First-principles data

WC run on YGaAlN3 [Cm, no. 8], Cm site ordering, fraction of unlike pairs = 29% (remark: doubtful: it includes the strain energy of another functional's geometry) finished: energy measured from that of the Cm ordering with an unlike-pair fraction of 57% = 0.012 meV atom⁻¹